DFT results

* slab of Si(110) whose top-layer atoms are each capped with one H, etch step (*Si)(*SiH)2SiBr + HBr(g) → (*SiH)2SiBr2 + *SiH (HBr breaking the Si-Si back bond), 1.25 nm² supercell: r2SCAN+rVV10 (remark: its k-points omit Γ, so the gap may be too wide) slab HOMO energy vs. vacuum before the reaction step -5.47 eV, slab LUMO energy vs. vacuum before the reaction step -3.39 eV
* OH-terminated α-cristobalite SiO2(101) with 4.9 OH nm⁻² as single silanols, reaction O-Al(OH)(OiPr)* + H2O → O-Al(OH)2* + iPrOH (co-reactant's ligand exchange; following O-H* + AlMe2(OiPr) → O-AlMe(OiPr)* + CH4 and then O-AlMe(OiPr)* + H2O → O-Al(OH)(OiPr)* + CH4; the grafted Al is bonded to one O and one OH of the surface), 1.63 nm² surface cell: r2SCAN+rVV10 highest occupied level of the slab relative to the vacuum level after the reaction and removal of any gaseous product -7.43 eV, position of the reacted slab's lowest empty electronic state relative to E_vac after release of any product gas -1.52 eV, Δμ⊥ per cell after the step vs. the surface before it (positive outward, any gas product removed) -0.12 e Å
* hydroxylated monoclinic HfO2(001), with 7.6 bridging OH per nm², reaction O-H* + O-AlMe(OiPr)* → (O)2Al(OiPr)* + CH4 (later ligand exchange; following O-H* + AlMe2(OiPr) → O-AlMe(OiPr)* + CH4; the grafted Al is bonded to two O and one OH of the surface), 1.06 nm² cell: r2SCAN+rVV10 slab HOMO energy vs. vacuum before reaction -6.45 eV, energy of the slab's lowest unoccupied state relative to the vacuum level before reaction -2.20 eV, change in the supercell dipole moment along the outward surface normal from the pre-reaction surface to the TS 0.28 e Å
* F-terminated Si0.5Ge0.5(100)-(2×1) with one F per dimer atom, etch step (*Ge)(*Si)GeF2 + HF(g) → (*Ge)GeF3 + *SiH (HF breaking the Ge-Si back bond; once the site has reacted with 1 F2), at the Ge that loses its 2.40 Å bond, starting from F at 1.72 and 1.78 Å, Si at 2.40 Å and Ge at 2.43 Å, 1.22 nm² surface cell: r2SCAN+rVV10 (remark: its k-points omit Γ, so the gap may be too wide; one random arrangement of the alloy) slab HOMO energy vs. vacuum before the reaction step -7.05 eV, slab LUMO energy vs. vacuum before the reaction step -5.56 eV
* α-Al2O3(0001) bearing 15.3 bridging OH per nm² (hydroxylated), reaction O-H* + SnMe(NMe2)3 → O-SnMe(NMe2)2* + HNMe2 (first ligand exchange), 1.37 nm² surface cell: r2SCAN+rVV10 slab HOMO energy vs. vacuum before reaction -5.57 eV, energy of the slab's lowest unoccupied state relative to the vacuum level before reaction -0.60 eV, change in the supercell dipole moment along the outward surface normal from the pre-reaction surface to the TS -0.17 e Å
* NH2/NH-terminated β-Si3N4(10-10) (4.5 NH2/nm², 4.5 NH/nm²), etch step (*N)Si(OH)3 + H2O(g) → *NH + Si(OH)4(g) (H2O breaking the last Si-N back bond, with a neighbouring group of the surface as the proton's relay; once the site has reacted with 2 H2O; the site also has a dative bond to *NH2), 1.32 nm² supercell: r2SCAN+rVV10 slab HOMO energy vs. vacuum before the reaction step -5.02 eV, slab LUMO energy vs. vacuum before the reaction step -0.95 eV
* a-Si2N2O (1.7 NH2 nm⁻², 3.4 OH nm⁻², 3.4 NH nm⁻²), etch step (*O)2Si(OH)2 + H2O(g) → (*O)Si(OH)3 + *OH (H2O breaking the Si-O back bond; once the site has reacted with 1 H2O), surface Si with pre-reaction bonds to O of 1.60, 1.63, 1.63 and 1.63 Å, of which the 1.60 Å one breaks, lateral cell area 1.18 nm²: r2SCAN+rVV10 (remark: one patch of a glass that a learned potential made; one site of one small amorphous model; the surface is metastable, as it has a lower form) slab HOMO energy vs. vacuum before the reaction step -5.88 eV, slab LUMO energy vs. vacuum before the reaction step -1.40 eV, Δμz per cell (TS − initial surface, z pointing out of the surface) 0.06 e Å, Hirshfeld partial charge on the reacting silicon in the transition state 0.56 e
* bare AlN(10-10), reaction N2H4(g) → N2H3* + H* (dissociative adsorption; N2H3 goes to the Al atom and H to the N atom) at two top atoms that face each other across a trough (bare Al and bare N), 1.23 nm² surface cell: r2SCAN+rVV10 (remark: its k-points omit Γ, so the gap may be too wide) slab HOMO energy vs. vacuum before reaction -5.83 eV, energy of the slab's lowest unoccupied state relative to the vacuum level before reaction -2.42 eV
* hydroxylated monoclinic-phase ZrO2(-111) at 2.3 terminal OH, 2.3 bridging OH and 2.3 H2O per nm², reaction O-H* + MoO2Cl2 → O-MoO2Cl* + HCl (first ligand exchange), 1.33 nm² surface cell: r2SCAN+rVV10 (remark: other bonds change too) highest occupied level of the slab relative to the vacuum level after the reaction and removal of any gaseous product -7.04 eV, position of the reacted slab's lowest empty electronic state relative to E_vac after release of any product gas -4.18 eV, Δμ⊥ per cell after the step vs. the surface before it (positive outward, any gas product removed) -0.30 e Å
* slab of Ge(111) whose top-layer atoms are each capped with one Br, etch step (*Ge)3GeBr + HF(g) → (*Ge)2GeBrF + *GeH (HF breaking the Ge-Ge back bond), 1.25 nm² supercell: r2SCAN+rVV10 (remark: its k-points omit Γ, so the gap may be too wide) slab HOMO energy vs. vacuum before the reaction step -5.82 eV, slab LUMO energy vs. vacuum before the reaction step -4.51 eV
* clean (110) facet of GaSb, etch step Br2(g) → 2 Br (each on 1 Ga) (Br2 breaking its Br-Br bond), 1.58 nm² supercell: r2SCAN+rVV10 (remark: its k-points omit Γ, so the gap may be too wide) slab HOMO energy vs. vacuum before the reaction step -5.12 eV, slab LUMO energy vs. vacuum before the reaction step -3.79 eV